Simulation summary

SiMe3(NHSiMe3) adsorbed on hydroxylated bixbyite Y2O3(111), with 3.1 bridging OH per nm², molecular adsorption, coverage 0.52 nm⁻² by ωB97M-V//r2SCAN+rVV10 (remark: not checked against measurements) -> adsorbate binding energy E_b (more negative = stronger binding) -1.11 eV
gas-phase reaction S(NMe2)2 → S(NMe2) + NMe2 by CCSD(T)//PBE0-D3(BJ) (remark: not checked against measurements) -> bond dissociation enthalpy at 298 K 207.5 kJ mol⁻¹
bare Co(0001), reaction TiCl4 → TiCl3* + Cl*, 0.84 nm² cell by r2SCAN+rVV10 -> Ti–Cl separation at the saddle point for the bond that breaks 2.68 Å, lower bound on the imaginary frequency of the transition state 33 1/cm, zero-point energy correction to the transition-state energy relative to the separated reactants -0.02 eV
gas-phase reaction Si(CH3)3(NHSi(CH3)3) + SiH3OH → Si(CH3)3(OSiH3) + Si(CH3)3(NH2), second reactant: a molecular model of a lone silanol, in its smallest model; surface modeled: silica by ωB97M-V//ωB97X-D3(BJ) (remark: not checked against measurements) -> activation enthalpy ΔH‡ at 298 K for the singlet pathway from isolated reactants 74.7 kJ mol⁻¹
O substituting for one W atom at a depth of 1.2 Å in Si-terminated tetragonal WSi2(112), O does not stay on-site when relaxed by BEEF-vdW on rescaled rev-vdW-DF2 geometries (remark: the same calculation in rev-vdW-DF2 missed its lab check on pure metals; metastable, as the impurity lies lower away from the site) -> incorporation energy of O in place of W (vs. gaseous H2O less H2 for O, crystalline W for the removed atom) 1.81 eV, energy of the impurity at this site relative to the same kind of site 5.1 Å deep (negative means more stable here) -1.69 eV
amorphous InZnO_x (In/Zn = 1/3), O atom (neighbours Zn at 1.96 Å (which has 4 O), Zn at 2.08 Å (4 O), In at 2.12 Å (6 O), In at 2.37 Å (5 O); 2.51 Å from the defect) at interstitial H (charge -1; as H on metal; nearest metals Zn at 1.7 Å, In at 1.9 Å, Zn at 2.6 Å, Zn at 2.8 Å and Zn at 3.2 Å) by HSE06 ΔSCF on r2SCAN geometries (remark: not checked against measurements; a learned potential made the glass; usually not the lowest form at this charge; without the cell's charged background, about 0.2 eV higher per unit of positive charge) -> O 1s binding energy relative to the average for oxygen in the defect-free film -0.59 eV
amorphous mixed oxide of indium, gallium and zinc in the atomic proportions 3:1:1, O atom (bonded to 3 In; to 4 In without the defect; 3.22 Å from the defect) at an O vacancy holding one H (charge +1; as H on metal; the missing O was bonded to 3 In and 1 Ga; nearest metals Ga at 2.0 Å, In at 2.3 Å, In at 2.4 Å, In at 2.5 Å and In at 2.9 Å) by r²SCAN (remark: such values missed their lab check; a learned potential made the glass) -> ¹⁷O quadrupole coupling C_Q (eQV_zz/h) -3.83 MHz, electric field gradient asymmetry parameter 0.68
interstitial carbon impurity at the Σ9 (114)[1-10] symmetric tilt grain boundary in body-centred cubic molybdenum, 1 C atom per 0.21 nm² of GB, loaded normal to the GB at 0 K, lateral dimensions fixed, 36-site bicrystal, minimum width 4.5 Å, GB spacing 14 Å, strain relative to the clean bicrystal length, tension positive by GGA-PBEsol (remark: not fully relaxed) -> normal stress at 19.5% strain 24.6 GPa, normal stress at 21% strain 25.3 GPa
oxygen vacancy near the a-HfO2/a-In3GaZn2O8 interface, distance to interface 1 = 6.4 Å, in a-In3GaZn2O8, nearest neighbors 1 × Ga, 2 × In, 1 × Zn by TASK (remark: one site in one model; shallow levels aren't counted; a lower structure may be missing) -> stable charge state at the a-In3GaZn2O8 VBM 2 e, q at E_F = E_CBM of amorphous In3GaZn2O8 0.00 e
the reaction Ir(CH2CHCHCH2)* → Ir(CH2CHCCH2)* + H* on Ir(111) by r2SCAN+rVV10//rev-vdW-DF2 (remark: this method puts whole depositions too far uphill) -> reaction energy at infinite separation of the adsorbed species 0.08 eV
amorphous InGaZnO4 (cooled at 3 K/ps), O atom (bonded to 2 In, 1 Ga and 1 Zn; 2.85 Å from the defect) at an O vacancy holding two H (charge 0; as two H on metals; the missing O was bonded to 2 In and 1 Ga; nearest metals Ga at 1.9 Å, In at 2.0 Å, In at 2.5 Å, Zn at 3.1 Å and Ga at 3.4 Å) by r²SCAN (remark: not checked against measurements; a learned potential made the glass; with the core hole its sign may differ) -> initial-state O 1s binding energy relative to the average for oxygen in the defect-free film -0.04 eV, initial-state O 1s core-level shift (CLS) from the same atom's binding energy in the pristine structure -0.22 eV
the gas-phase reaction [Ga(nPr)3]2 → 2 Ga(nPr)3 by ωB97M(2)//PBE0-D3(BJ) -> enthalpy of dissociation at 298 K 19.7 kJ mol⁻¹
amorphous hydrogenated silicon with 10 at.% hydrogen content (simulated as H12Si108), one CO molecule, guest at the transition state, in the ring of 16 Si forming one cell's bottleneck, centered 1.37 Å from the nearest atom of the guest-free glass, with a closest C–H contact of 1.89 Å by r2SCAN+rVV10 (remark: a learned potential made the glass; for the intact gas, which may also react with the glass) -> net molecular charge (Bader) -0.13 e, bond length of the molecule 1.145 Å, displacement of the most displaced atom of the amorphous host 0.86 Å, ΔE_strain of the amorphous host 0.84 eV
interstitial Ni in organosilicate glass (SiCOH) with a CH3/Si ratio of 2/3, mean of per-cell minimum-energy sites by PBEsol on r2SCAN geometries (remark: not checked against measurements; the glass is a bond-switching model) -> (+2/+1) charge transition level above the VBM 0.43 eV, (+1/0) charge transition level above the VBM 2.54 eV
diamond cubic Si (Fd-3m), interstitial Rh, in its lowest form at each charge by HSE -> relaxation volume in charge state -1 with the Fermi level at the valence band maximum 5.2 Å3, charge-state -1 relaxation volume, Fermi level pinned to the conduction band edge 8.0 Å3, dE_f/dε_∥ ((001) biaxial strain, tension positive, charge state -1, E_F = E_VBM) -40 meV/%, rate of change of the formation energy with uniaxial-stress tensile strain along [110], q = -1, Fermi energy at the valence band edge, lowest value over orientations -23 meV/%, maximum strain derivative of the defect formation energy over orientations, uniaxial tension along [110], charge state -1, Fermi level at the VBM -14 meV/%
adsorbed CH3OH on β-phase Mo2N(001) with a mixed Mo–N termination by detailed balance with unit sticking on rev-vdW-DF2 (remark: this method missed its lab check on binding energies) -> log10 of the rate constant for desorption in s⁻¹ at 200 °C 6.4, log10 of the rate constant for desorption in s⁻¹ at 300 °C 8.1, log10 of the rate constant for desorption in s⁻¹ at 400 °C 9.2